First-principles data

amorphous SiO<sub>2</sub> surface with an OH density of 4.1 nm⁻², reaction O-[C4H12NSi]* + Hf(OiPr)4 → O-Hf(OiPr)3* + [C4H12NSi]OiPr (Hf(OiPr)4 = tetraisopropoxohafnium) at a full inhibitor layer of bis(dimethylamino)dimethylsilane (bound by SiMe2(NMe2)2 + H* → SiC4H12N* + C2H7N; 2.1 per nm²), 1.45 nm² supercell, gas pressure 10 Pa; transition-state theory on ωB97M-V//r²SCAN+rVV10 (remark: not checked against measurements; an unconfirmed saddle; one patch of a glass that a learned potential made; the slab has a lower form; with estimated vibrations); log10 of the first-order rate constant for reaction of the adsorbed species, in s⁻¹, at 250 °C: -1.3